Computed values

Crystal; System; Theory; Remark; Transition-state Ru–C bond length for the bond being broken [Å]; Length of the forming C-O bond in the transition state [Å]; Absolute value of the transition-state imaginary frequency, frozen slab [cm⁻¹]; net Bader charge on the adsorbate in the activated complex [e]; ΔE_ZPE‡ for the forward reaction [eV]
reaction Ru(dmbd)* + O* → Ru* + CH3C(CH2)C(CH3)CH2O* on Ru(10-15); dmbd: 2,3-dimethylbutadiene; rev-vdW-DF2; "the saddle is only one stage's, and another may be higher; DFT didn't follow the whole path"; 2.10; 2.02; 369; -0.79; 0.01